Task: estimate the HSE06 result for substitutional nitrogen (N_O) with additional hydrogen near the a-Al2O3/a-InGaZn4O7 heterointerface (0.3 Å into the amorphous Al2O3 from interface 1) (remark: one site in one model; a metastable level; the glass itself may hold the carrier; includes a wider rearrangement of the stack; an unsure charge correction; this method missed its lab check).
Answer: +5/+4 trap level above the valence band edge of amorphous InGaZn4O7 0.58 eV and +4/+3 trap level above the valence band edge of amorphous InGaZn4O7 0.72 eV